First-principles data

reaction TiCl* → Ti* + Cl* on Si-terminated TiSi(210) (axes b < c < a) by r2SCAN+rVV10//rev-vdW-DF2 (remark: the same calculation in rev-vdW-DF2 missed its lab check; the saddle has no imaginary mode on a rigid slab; the top lies below the separated reactants or products) -> reaction barrier measured from the adsorbed reactant 1.01 eV
clean Cu(111), ordered monolayer of the phosphonic acid C8H19O3P (R-PO(OH)2 → RPO3H* + ½ H2, R = octyl), surface density 4.55 molecules per nm², 1 in each cell by optB88-vdW on rev-vdW-DF2 geometries (remark: not checked against measurements; noisy by about 0.05 eV) -> Φ$_{bare}$ 5.06 eV
an O vacancy with added 2 H near the interface of HfO2/SiO2 on Si0.75Ge0.25(001) strained to Si, 0.1 Å into the amorphous SiO2 from interface 1, the upper (001) face of Si0.75Ge0.25 against SiO2 by HSE06 (remark: one site in one model; one charge is only metastable; the passivant doesn't stay bonded at the defect; this method missed its lab check) -> thermodynamic charge-state transition energy (+1/0) from the valence band top of Si$_{0.75}$Ge$_{0.25}$ -2.36 eV
gas-phase dissociative ionization e⁻ + CuH(dmap) → Cu(dmap) + H⁺ + 2 e⁻, dmap: 1-dimethylamino-2-propoxo by r2SCAN-D4//ωB97X-D3(BJ) (remark: not checked against measurements) -> thermodynamic energy threshold E$_{thr}$ at 0 K 16.29 eV
the gas-phase dissociative electron attachment e⁻ + Ta(OMe)5 → Ta(OMe)4⁻ + OCH3 by ωB97M-V//ωB97X-D3(BJ) (remark: not checked against measurements) -> thermodynamic energy threshold E$_{thr}$ at 0 K 3.65 eV
α-cristobalite SiO2(101) with 4.9 single silanols per nm², etch step (*NH)3SiF + HF(g) → (*NH)2SiF2 + *NH2 (HF breaking the Si-N back bond; NH in place of three of the site's O neighbours), 1.63 nm² cell by r2SCAN+rVV10 (remark: this method missed its lab check on barriers) -> E(TS) − E(adsorbed state) 1.07 eV, relative energy of the transition state, with the separated reactants as zero 0.39 eV, reverse barrier 1.00 eV
a Si vacancy near the interface of pseudomorphic Si0.5Ge0.5 on Si(001), 2.0 Å into the Si from interface 1, at a site bonded to 4 Si by HSE06 (remark: one site in one model) -> total spin magnetisation in charge state 0 0.00 μ_B, d(Si–Si), shortest across the vacancy in the 0 charge state 2.97 Å
bare (111)B face of GaAs reconstructed with 2×2 periodicity, reaction Ga(CH3)3(g) → Ga(CH3)2* + CH3* (dissociative adsorption) at two atoms of one trimer (bare As and bare As), slab model with a 1.66 nm² lateral cell by r2SCAN+rVV10 (remark: not checked against measurements; other bonds change too) -> E(product) − E(separated reactants) 0.14 eV
rock salt-type Al$_{0.83}$Sc$_{0.17}$N:Lu (16.7% of cations), fully relaxed, single Al$_{32}$Sc$_{8}$Lu$_{8}$N$_{48}$ SQS by r2SCAN+rVV10 -> average QTAIM atomic charge of Al 2.52 e, average QTAIM atomic charge of Sc 1.89 e, average QTAIM atomic charge of Lu 1.94 e, average QTAIM atomic charge of N -2.32 e
anatase O$_{2}$Ti, aluminum interstitial (Al$_{\mathrm{i}}$), minimum-energy geometry along the jump path by PBEsol (remark: not checked against measurements) -> lowest diagonal component of the elastic dipole tensor in its principal axes, for charge state +3 and a Fermi level at the valence band edge (positive if it swells the crystal) 10.5 eV, median eigenvalue of P$_{ij}$ for q = +3 and E$_{F}$ = E$_{v}$ (positive = lattice expansion) 14.7 eV, maximum principal elastic dipole, charge +3, E$_{F}$ − E$_{VBM}$ = 0 (positive for expansion) 16.2 eV
ferroelectric orthorhombic HfO$_{2}$, substitutional titanium on the hafnium site (Ti$_{\mathrm{Hf}}$) by r2SCAN with HSE06 band edges (remark: less sure for a partly filled d or f shell; the host's gap may be too narrow; this method missed its lab check) -> ε(-/0) − E$_{v}$ 3.95 eV, E$_{c}$ − ε(-/0) 2.13 eV, ε(2-/-) − E$_{v}$ 4.97 eV, E$_{c}$ − ε(2-/-) 1.11 eV
non-crystalline In-Ga oxide of metal composition In:Ga = 3:1, O atom (bonded to 2 In and 1 Ga at 1.89 to 2.15 Å), defect-free, melt-quenched sample 1 by HSE06 on r2SCAN geometries (remark: such values missed their lab check; a learned potential made the glass) -> ¹⁷O NMR quadrupolar coupling parameter C_Q 4.03 MHz